La8Ir5Pd (space group I-4) / r²SCAN / formation energy -0.78 eV per atom
WMoTe₃Se (space group P3m1) / r²SCAN+rVV10 / formation energy -0.28 eV per atom
Zr₂Ag₂GeSiAs₂ (space group P-4m2) / r²SCAN / formation energy -0.56 eV per atom
Ag₃CrO₄Cl (space group P4/nmm) / r²SCAN / formation energy -1.05 eV per atom
RuPt (space group P4/nmm) / r²SCAN / formation energy -0.04 eV per atom
Re₃P₄ (space group C2/m) / r²SCAN / formation energy -0.43 eV per atom
CaAg₂Zn₃ (space group P6/mmm) / r²SCAN / formation energy -0.24 eV per atom
SrScSi4N7 (space group P63mc) / r²SCAN / formation energy -1.51 eV per atom
MoCl₅ (molybdenum pentachloride) (space group P-1) / r²SCAN+U+rVV10 / formation energy -0.90 eV per atom [measured: MoCl5 (C2/m): formation enthalpy -126.6 kcal/mol (298 K)]
C₁₆H₂₄Cl₄CuN₂ (space group C2) / r²SCAN+rVV10 / formation energy -0.24 eV per atom
Ce₇CoBr₁₂ (space group P1) / r²SCAN+rVV10 / formation energy -1.78 eV per atom
Ba₆P₂Br₃Cl (space group C2/m) / r²SCAN+rVV10 / formation energy -1.92 eV per atom
Cs₂CdCrBr₆ (space group I4/mmm) / r²SCAN+U+rVV10 / formation energy -1.45 eV per atom
Cs₂CdZnF₆ (space group Fm-3m) / r²SCAN / formation energy -2.75 eV per atom
Nd₁₀S₁₉ (space group P4₂/n) / r²SCAN / formation energy -2.10 eV per atom
KSrCu₂Cl₆ (space group P-1) / r²SCAN+U+rVV10 / formation energy -1.57 eV per atom
Pt7InAs2 (space group I4/mmm) / r²SCAN / formation energy -0.32 eV per atom
La₄Rh₃Zn (space group Pmm2) / r²SCAN / formation energy -0.67 eV per atom
C₈H₁₀F₃N₃O₃ (space group P-1) / r²SCAN+rVV10 / formation energy -0.60 eV per atom
LaY₂InO (space group P4/mmm) / r²SCAN / formation energy -1.54 eV per atom
HfIr₃B₄ (space group P6₃/m) / r²SCAN / formation energy -0.56 eV per atom
Ca₃Ni₆Pd₂Pt (space group R-3m) / r²SCAN / formation energy -0.34 eV per atom
Y₂MgAu₃Zn₄ (space group P-4m2) / r²SCAN / formation energy -0.55 eV per atom
BaPbI (space group R-3m) / r²SCAN+rVV10 / formation energy -1.29 eV per atom
La3PdSn3 (space group C2/m) / r²SCAN / formation energy -0.93 eV per atom
GdInTe₂ (space group R-3m) / r²SCAN+rVV10 / formation energy -1.12 eV per atom
LaMg2Zn2 (space group I4/mmm) / r²SCAN / formation energy -0.26 eV per atom
ordered CaGa₀.₅Al₃.₅ (space group P4mm) / r²SCAN / formation energy -0.27 eV per atom
CaMgAuAl (space group Amm2) / r²SCAN / formation energy -0.57 eV per atom
bloedite-type Na₂Fe(SO₄)₂·4H₂O / r²SCAN+U / formation energy -1.51 eV per atom
Mg7Al13 (space group P-3m1) / r²SCAN / formation energy 0.02 eV per atom
Au₄Ga₂Sn (space group R-3m) / r²SCAN / formation energy -0.11 eV per atom